We ran PET-OMAD-S (machine-learned potential) on Cs4BeAsP [R3m] and found that its cell volume per atom is 40 Å3/atom. We ran r2SCAN on La2Ti2SiO9 [C2/m] (remark: doubtful) and found that its hole effective mass (harmonic mean over directions) is 2.817 m_0.